compound & symmetry & functional & calculated band gap [eV] \\
\hline
orthorhombic Rh$_5$In$_2$As & #55 & DFT-r2SCAN & 0.0 \\
triclinic C$_{27}$H$_{28}$AsI$_2$PPd & #1 & DFT-HSE06 & 2.9 \\
monoclinic Ca$_6$IrAu$_2$ & #14 & DFT-r2SCAN & 0.0 \\
orthorhombic Zn$_2$(SeO$_3$)F$_2$ & #62 & DFT-HSE06 & 6.2 \\
triclinic C$_{28}$H$_{30}$N$_4$O$_4$ & #2 & DFT-HSE06 & 3.5 \\
trigonal YGaBr & #164 & DFT-HSE06 & 0.0 \\
monoclinic Ba$_3$Sb$_2$Se$_7$ & #15 & DFT-HSE06 & 2.0 \\
tetragonal BaBeH$_4$ & #137 & DFT-HSE06 & 4.1 \\
Pb2LaF11 & Ibam & DFT-r2SCAN & 2.8 \\
hexagonal ZnWN$_2$ & #194 & GW (G0W0@r2SCAN) & 0.8 \\
PaZrSe4 & C2/m & r2SCAN+rVV10 & 0.0 \\
tetragonal LaZn$_4$Ge$_3$ & #123 & DFT-r2SCAN & 0.0 \\
monoclinic CsCdPO$_4$ & #4 & DFT-HSE06 & 4.7 \\
triclinic Li$_2$AgOsCl$_8$ & #2 & DFT-HSE06 & 0.8 \\
In2VBr6 & R3 & r2SCAN+U+rVV10 & 2.0 \\
cubic NaAg$_3$HfSe$_4$ & #215 & DFT-HSE06 & 2.1 \\